compound, symmetry, theory, net magnetic moment μ [μB per atom]
CsEu(SeO4)2, #148, r2SCAN, 0.50
AgVSe2, #57, r2SCAN, 0.00
Cs3AcPu2Se6, #12, r2SCAN+rVV10, 0.00
Eu3S2F4, #139, r2SCAN, 2.11
Sr3ZnCoO6, #15, r2SCAN+U, 0.00
NaFeCr2O8, C2/m, r2SCAN+U, 0.00
Sc2CuGe, #11, r2SCAN, 0.20
orthorhombic perovskite CaCrO3, -, r2SCAN+U, 0.00
TiCoAl, P63/mmc, r2SCAN, 0.00
cubic perovskite KMnF3, #221, r2SCAN+U, 0.00
RaCuAmO2(BO3), #100, r2SCAN+U, 0.00
W2Ni8Pt, #12, r2SCAN, 0.00